Computed values

Formula, System, Theory, Remark, Result
a free-standing (110) film of 8 cation layers cut from polar orthorhombic (Pca21) ZrO2, "polar axis c, with 3 × (O replaced by NH) on each face per 37 Å² cell", r²SCAN+rVV10, not checked against measurements; sensitive to the arrangement of H, change from the bulk in the spacing between cation layers 1 and 2 (counted from the face with the higher vacuum level) -1.9 %; change from the bulk in the spacing between cation layers 2 and 3 (counted from the face with the higher vacuum level) -1.5 %; change from the bulk in the spacing between cation layers 3 and 4 (counted from the face with the higher vacuum level) 3.1 %; change from the bulk in the spacing between cation layers 4 and 5 (counted from the face with the higher vacuum level) -1.7 %; change from the bulk in the spacing between cation layers 5 and 6 (counted from the face with the higher vacuum level) 3.4 %; change from the bulk in the spacing between cation layers 6 and 7 (counted from the face with the higher vacuum level) -2.3 %
unsupported (001) nanosheet comprising 8 cationic layers of orthorhombic Pca21-Hf0.5Zr0.5O2, "polar axis c, Hf and Zr in alternate planes, 1×2 cell, with 1 × (O²⁻ added on the positive face and O²⁻ taken off on the negative face) per 53 Å² cell", r²SCAN+rVV10, not checked against measurements, change from the bulk in the spacing between cation layers 1 and 2 (counted from the polarization's positive face) 1.2 %; change from the bulk in the spacing between cation layers 2 and 3 (counted from the polarization's positive face) -1.3 %; change from the bulk in the spacing between cation layers 3 and 4 (counted from the polarization's positive face) -1.1 %; change from the bulk in the spacing between cation layers 4 and 5 (counted from the polarization's positive face) -0.2 %; change from the bulk in the spacing between cation layers 5 and 6 (counted from the polarization's positive face) -0.2 %; change from the bulk in the spacing between cation layers 6 and 7 (counted from the polarization's positive face) 0.5 %
a free-standing (001) film of 6 cation layers cut from monoclinic (P21/c) HfO2, with 3 H2O taken up on each face per 26 Å² cell, r²SCAN+rVV10, not checked against measurements, "change from the bulk in the spacing between cation layers 1 and 2 (counted from the surface, mean of both faces) 0.8 %; change from the bulk in the spacing between cation layers 2 and 3 (counted from the surface, mean of both faces) 0.1 %; change from the bulk in the spacing between cation layers 3 and 4 (counted from the surface, mean of both faces) 0.2 %"